Computed values

We ran r²SCAN+rVV10 on the reaction acetone → C3H6O(CH3)* (in which the surface's Si-C bond parts, with what it took from the surface in brackets) on methylated amorphous SiO2 (a model of SiOCH), with 2.8 Si-CH3 and 1.4 OH per nm² (1.45 nm² cell) (remark: one patch of a glass that a learned potential made; the slab may have a lower form) and found that its interatomic distance across the newly formed O–Si bond in the relaxed product is 1.60 Å and its length of the new C-C bond in the product is 1.52 Å. When the reaction Ru(tmm)(CO)3 → RuC7H6O3* (in which the surface's Si-N bond parts; Ru(tmm)(CO)3 = tricarbonyl(trimethylenemethane)ruthenium) on a-Si3N4 (F: 4.3 nm⁻², NH: 4.3 nm⁻²) (1.16 nm² periodic slab model) is calculated with r²SCAN+rVV10 (remark: its edge-sharing tetrahedra may be unusually reactive; one patch of a glass that a learned potential made; the slab has a lower form), the interatomic distance across the newly formed O–Si bond in the relaxed product is 1.65 Å and the interatomic distance across the newly formed C–N bond in the relaxed product is 1.34 Å.